First-principles data

Within r2SCAN shifted to the HSE06 gap, Sr2PdZrO6 (P21/c) is found to have a direct absorption edge (α = 1 μm⁻¹) of 3.11 eV, a computed absorption onset energy minus bandgap of 0.16 eV, a direct absorption edge (α = 10 μm⁻¹) of 3.67 eV, a direct contribution to the absorption coefficient at 589 nm of 0.00 per μm and an ideal solar conversion efficiency of a 0.5 micron thick PV cell without phonon-assisted absorption of 3.4 %.

Within r2SCAN+rVV10, Na2Hf2SnTe6 (C2/m) is found to have a mean atoms-in-molecules (AIM) charge on Na of 0.85 e, a mean atoms-in-molecules (AIM) charge on Hf of 1.87 e, a mean atoms-in-molecules (AIM) charge on Sn of 0.77 e and a mean atoms-in-molecules (AIM) charge on Te of -1.04 e.

Within r2SCAN+U shifted to the HSE06 gap, ZnMn2O4 (I41/a) is found to have a computed absorption onset energy minus bandgap of 0.15 eV, a direct absorption edge (α = 10 μm⁻¹) of 3.16 eV, a direct contribution to the absorption coefficient at 589 nm of 0.00 per μm and an ideal solar conversion efficiency of a 0.5 micron thick PV cell without phonon-assisted absorption of 9.8 %.

Within r2SCAN+rVV10, CaEuAuBi (F-43m) is found to have a magnetic moment of 1.8 Bohr magnetons per atom.

tungsten semicarbide (Pnnm) was studied in r²SCAN, where its Re(ε) at 633 nm equals -4.8 and its ε2 at 633 nm equals 21.

Cs2KTlCl6 (Fm-3m) was studied in r2SCAN+rVV10, where its mean Bader basin volume V_Bader of Cs equals 41.9 Å3, its mean Bader basin volume V_Bader of K equals 18.6 Å3, its mean Bader basin volume V_Bader of Tl equals 17.0 Å3 and its mean Bader basin volume V_Bader of Cl equals 35.0 Å3.

Mg3Ni4P4 (Immm) was studied in r²SCAN, where its ρλ product along the least favorable axis equals 26.9 ×10⁻¹⁶ Ω m².

Within r²SCAN, Ti2AuN (R-3m) is found to have an elastic shear modulus of 100 GPa, a Young's modulus (Y) of 255 GPa, a Poisson's coefficient ν of 0.28, a mass per unit volume of 9.51 g/cm³, an incompressibility K of 189 GPa and a universal elastic anisotropy index of 0.30.